Calculated properties

Calculations on HfAl3 on Si(001) with r2SCAN meta-GGA yield an interface energy of 0.76 J/m².
With r2SCAN meta-GGA, we obtain for the Zr₂Ga/N-terminated diamond(100) metal-semiconductor junction an interface energy of 1.42 J/m².
Calculations on the V₂C/GaSb(100) metal-semiconductor junction with r2SCAN meta-GGA yield an interface energy of 1.14 J/m².
Calculations on the TiC/InGaAs₂(001) metal-semiconductor junction with r2SCAN meta-GGA yield an interface energy of 0.79 J/m².
Calculations on the Sc₃CoC₄/Ge(110) metal-semiconductor junction with r2SCAN meta-GGA yield an interface energy of 0.18 J/m².
With r2SCAN meta-GGA, we obtain for the Nb₃Pb/Cd₂SeTe(001) metal-semiconductor junction an interface energy of 0.41 J/m².
With r2SCAN meta-GGA, we obtain for the Mg₂La/6H-SiC(0001) metal-semiconductor junction an interface energy of 1.17 J/m².
With r2SCAN meta-GGA, we obtain for the NiSb₂/β-Ga₂O₃(100) metal-semiconductor junction an interface energy of 1.16 J/m².